{"compound": "aqueous cleavage of the Si-N bond of SiCl(OH)2-NHSiH3 (a cluster model of nitride with leftover Cl) by F⁻", "system": "3 additional explicit H₂O, etchant at 1 mol L⁻¹, associative reaction path", "method": "r2SCAN-D4/SMD//B3LYP-D4", "remark": "this method missed its lab check", "ΔG(separated reactants → reactant complex) at 25 °C [kJ mol⁻¹]": 1.0, "ΔG‡(TS1) vs. separated reactants (Si–F formation, 25 °C) [kJ mol⁻¹]": 21.3, "ΔG of the adduct intermediate with respect to the separate reactants at 25 °C [kJ mol⁻¹]": -14.6, "Gibbs free energy ΔG at 25 °C of the second transition state, involving cleavage of the Si–N bond and 2 hydrogen transfers, referenced to infinitely separated reactants [kJ mol⁻¹]": 60.3, "ΔG(separated reactants → product complex) at 25 °C [kJ mol⁻¹]": -34.2}
{"compound": "aqueous oxidation of the Si-Si bond of Si(SiH3)F2-SiH3 (a cluster model of silicon) by H2O2 with F⁻", "system": "stepwise oxidation mechanism, with 3 additional explicit waters, etchant as a preformed complex at 1 M", "method": "LC-ωPBE-D3(BJ)/SMD//B3LYP-D4", "remark": "this method missed its lab check", "ΔG(separated reactants → reactant complex) at 25 °C [kJ mol⁻¹]": 20.0, "G(TS1) − ΣG(isolated reactants) at 25 °C (Si–O bond formation and 2 H transfers) [kJ mol⁻¹]": 17.6, "ΔG of the adduct intermediate with respect to the separate reactants at 25 °C [kJ mol⁻¹]": 9.2, "relative free energy ΔG of transition state 2 (3 H transfers accompanying Si–O formation and rupture of Si–Si and O–O) at 25 °C with the separated reactants taken as zero [kJ mol⁻¹]": 56.8, "ΔG(separated reactants → product complex) at 25 °C [kJ mol⁻¹]": -546.9}
{"compound": "reaction of F⁻ with the GeH(GeH₃)₂–H cluster model of Ge that breaks the Ge–H bond in water", "system": "1 further explicit water, etchant at 1 mol/L, direct path with no adduct", "method": "r2SCAN-D4/SMD//B3LYP-D4", "remark": "this method missed its lab check; with so few waters the separated reactants lie too high, so the etchant seems too reactive", "ΔG(separated reactants → reactant complex) at 25 °C [kJ mol⁻¹]": 24.2, "free energy change at 25 °C from the separate reactants to the transition state for Ge-F bond making, Ge-H bond breaking and H transfer [kJ mol⁻¹]": 135.8, "ΔG(separated reactants → product complex) at 25 °C [kJ mol⁻¹]": 25.9}
{"compound": "aqueous oxidation of the Ge-Ge bond of GeH3-GeH3 (a cluster model of germanium) by peracetic acid", "system": "3 additional explicit water molecules, 1 M etchant, single-step oxidation", "method": "PBE0-D3(BJ)/SMD//B3LYP-D4", "remark": "this method missed its lab check", "ΔG(separated reactants → reactant complex) at 25 °C [kJ mol⁻¹]": 22.2, "Gibbs energy of the transition state relative to the separated reactants (2 Ge-O bonds form, Ge-Ge breaks and O-O breaks, 25 °C) [kJ/mol]": 133.3, "ΔG(separated reactants → product complex) at 25 °C [kJ mol⁻¹]": -320.5}